TiC [Fm-3m], Os_i migration
functional: r2SCAN
QTAIM (Bader) net atomic charge of Os at the saddle point: 0.27 e
m_Os at the TS: 0 μB
V_rel (saddle point): 27.7 Å³
minimum Os-C distance at the transition state: 1.82 angstrom
minimum Os-Ti distance at the transition state: 2.17 angstrom

RhSi [Pnma], Os_i migration, axes b < a < c
functional: r2SCAN
Bader charge on Os in the most stable configuration: -1.09 e
local magnetic moment on Os in the most stable configuration: 0 μB
ΔV_rel (ground state): 20.5 Å³
minimum Os-Si distance in the ground state: 2.40 angstrom
minimum Os-Rh distance in the ground state: 2.62 angstrom

IrSi [Pnma], Os interstitial defect (Os_i)
functional: r2SCAN
partial charge on osmium from Bader analysis: -1.47 e
local magnetic moment on Os: 0 μB
trace of the relaxation volume tensor: 21.2 Å³
minimum Os-Si distance: 2.29 angstrom
minimum Os-Ir distance: 2.55 angstrom